Calculated properties

Within DFT-r2SCAN, a two-dimensional crystal of MoS2 (in-plane uniaxial ε = +1.6%, ⊥ shortest lattice translation) is found to have an ionization energy of 6.07 eV.